First-principles data

We ran LDA on monoclinic ordered Na0.5Li0.5N3 (space group P2/m) (remark: doubtful: it includes the strain energy of another functional's geometry) and found that its energy of mixing from LiN3 and NaN3 in the C2/m structure is 13.27 meV/atom.